DFT results

PBEsol (partly with r²SCAN force constants) + T-matrix and Boltzmann transport gives Ge on C's site in 3C-SiC (F-43m) (neutral, 1e20 defects/cm³) (remark: the same calculation in r2SCAN missed its lab check) a mean phonon-defect scattering rate at 2 THz (force-constant perturbation only) of 0.084 ns⁻¹, a mean phonon-defect scattering rate at 3 THz (force-constant perturbation only) of 0.48 ns⁻¹, a mean phonon-defect scattering rate at 4 THz (force-constant perturbation only) of 1.9 ns⁻¹, a mean phonon-defect scattering rate at 6 THz (force-constant perturbation only) of 21 ns⁻¹, a mean phonon-defect scattering rate at 8 THz (force-constant perturbation only) of 140 ns⁻¹ and a mean phonon-defect scattering rate at 12 THz (force-constant perturbation only) of 68 ns⁻¹.